Calculated properties

## hexagonal HfNbNi₆ (space group P6̄m2)
DFT (r2SCAN) results
mean interband ε2 from 800 to 2500 nm: 31

## tetragonal Hf₄MoGe₃ (space group I4/mcm)
DFT (r2SCAN) results
mean interband ε2 from 800 to 2500 nm: 37

## monoclinic Ba₂CaIn₂Bi₄ (space group C2/m)
r²SCAN+rVV10 results
mean interband ε2 from 800 to 2500 nm: 8.6

## tetragonal Zr₆C₂N (space group P4₂/mnm)
DFT (r2SCAN) results
mean interband ε2 from 800 to 2500 nm: 21

## orthorhombic BaCa₂Ge₄ (space group Immm)
DFT (r2SCAN) results
mean interband ε2 from 800 to 2500 nm: 12

## tetragonal ordered ScIn₀.₇₅Ga₀.₂₅ (space group P4/mmm)
DFT (r2SCAN) results
mean interband ε2 from 800 to 2500 nm: 26

## orthorhombic BaRh₂Sn (space group Pmmn)
DFT (r2SCAN) results
mean interband ε2 from 800 to 2500 nm: 25

## La3Ni8Ag (space group R3m)
DFT (r2SCAN) results
mean interband ε2 from 800 to 2500 nm: 48

## orthorhombic TiTaB₃ (space group Cmcm)
DFT (r2SCAN) results
mean interband ε2 from 800 to 2500 nm: 36

## monoclinic Y₃Ni₂Si₄ (space group C2/m)
DFT (r2SCAN) results
mean interband ε2 from 800 to 2500 nm: 27

## Li9Al4Sn5 (space group P-3m1)
DFT (r2SCAN) results
mean interband ε2 from 800 to 2500 nm: 33

## Sc4AuIn3 (space group P4/mmm)
DFT (r2SCAN) results
mean interband ε2 from 800 to 2500 nm: 29